Calculated properties

formula & functional & result \\
\hline
P63/mmc InGaO3(0001) on Fm-3m K2PdCl6(111) & r2SCAN+rVV10 & work of separation W$_{sep}$ 0.365 J/m²; minimum interfacial distance 2.63 Å; interface dipole (ID) 0.562 eV \\
P63mc AlN(10-10) on Pmn21 Cu2CdSiS4(110) & r2SCAN+rVV10 & work of separation W$_{sep}$ 0.912 J/m²; minimum interfacial distance 1.97 Å; interface dipole (ID) -0.690 eV \\
MgO (100) grown on Cu₂ZnGeS₄ (110) & r2SCAN+rVV10 & work of separation W$_{sep}$ 0.430 J/m²; minimum interfacial distance 2.00 Å; interface dipole (ID) -1.40 eV \\
Y$_{5}$Si$_{3}$(0001) [P6$_{3}$/mcm] on a Ti$_{2}$AlC(0001) [P6$_{3}$/mmc] substrate & r2SCAN+rVV10 & work of separation W$_{sep}$ 3.38 J/m²; minimum interfacial distance 2.61 Å; CPD -1.44 eV \\